Calculated properties

uncovered Cu(111) compared with a SiOCH surrogate, methylated amorphous SiO$_2$ carrying 2.8 Si-bound CH$_3$ and 1.4 OH per nm², initial uptake of Si2Cl6 after the inhibitor butanethiol (100 Pa; a full layer wherever it stays), precursor supplied at 10 Pa by transition-state theory on rev-vdW-DF2//r²SCAN+rVV10 (no better than guessing on published processes) (remark: this method missed its lab check on sticking probabilities; first steps on ideal surfaces, not a film's selectivity; one patch of a glass that a learned potential made; the slab may have a lower form; this approach missed its lab check on selectivity) => orders of magnitude by which uptake on Cu(111) is faster than on SiOCH at 250 °C -15.8